crystal; case; method; remark; ¹⁷O quadrupole coupling constant (C_Q) [MHz]; electric field gradient asymmetry parameter
a-InGaZnO4 at a low density of 5.53 g/cm³; "O atom (bonded to 1 Ga and 3 Zn; 2.74 Å from the defect) at interstitial H (charge -1; as H on metal; nearest metals Zn at 1.7 Å, In at 1.9 Å, Ga at 3.1 Å, Ga at 3.4 Å and Zn at 3.4 Å)"; r2SCAN; "such values missed their lab check; a learned potential made the glass; usually not the lowest form at this charge"; -2.31; 0.51